Calculated properties

Q: What does hybrid DFT (HSE06) give for the ordered SrMg₀.₈Zn₀.₂ (101) surface (P4/mmm) (film thickness 15.9 Å)?
A: The work function is 2.83 eV.

Task: estimate the DFT (r2SCAN) result for the (010) surface of Co4PdNi3 (C2/m) (5.0 Å film).
Answer: work function 4.43 eV

Task: estimate the rev-vdW-DF2 result for a 2D sheet of TaBSe (R3̄m) (2 ML) (remark: doubtful).
Answer: work function 4.85 eV

Q: What does DFT (r2SCAN) give for a thin (110)-oriented layer of GaCuNiRh (approx. thickness 8 Å, Ag instead of the outermost Cu)?
A: The work function is 4.75 eV.

Q: What does DFT (PBEsol) give for the Bi₂La₃Se (101̄0) surface (P3̄m1) (film thickness 15.7 Å)?
A: The work function is 3.06 eV.

Task: estimate the DFT (r2SCAN) result for the AlB2-type Zn₂Sc (112̄0) surface (film thickness 4.3 Å).
Answer: work function 3.92 eV

Q: What does rev-vdW-DF2 give for a thin (001)-oriented layer of Ga₄Ir₂Sc₃ (ca. 14 Å thick, in the ordered crystal's own setting, outermost Ga sites occupied by Zn)?
A: The work function is 4.09 eV.

Q: What does DFT (PBEsol) give for the ZnIrMg (110) surface (I4mm) (film thickness 8.9 Å)?
A: The work function is 4.45 eV.

Q: What does BEEF-vdW give for the Bi₂ZnSr₆ (101̄0) surface (P6̄2m) (film thickness 15.3 Å)?
A: The work function is 2.74 eV.

Q: What does DFT-LDA give for the Al₃Fe₂ (001) surface (I4/mmm) (film thickness 7.1 Å)?
A: The work function is 3.41 eV.

Task: estimate the BEEF-vdW result for the AuPdCa₂ (110) surface (Fm3̄m) (film thickness 5.0 Å).
Answer: work function 2.80 eV

Q: What does DFT (r2SCAN) give for a (100)-oriented surface of kullerudite (NiSe₂) (film thickness 12.1 Å)?
A: The work function is 5.10 eV.

Task: estimate the hybrid DFT (HSE06) result for the CoCaSb₂ (100) surface (P4/nmm) (film thickness 8.5 Å).
Answer: work function 4.10 eV

Q: What does TM give for the AuLiP₂ (010) surface (C2/m) (film thickness 8.0 Å)?
A: The work function is 4.80 eV.

Q: What does DFT (r2SCAN) give for the Al₃Co₄Ta (100) surface (I4/mmm) (film thickness 8.2 Å)?
A: The work function is 4.66 eV.

Q: What does vdW-DF-cx give for a thin (100)-oriented layer of Al₂Ga₂Mn₃ (approximately 8 Å thick, indexed in the unit cell of the ordered structure)?
A: The work function is 4.45 eV.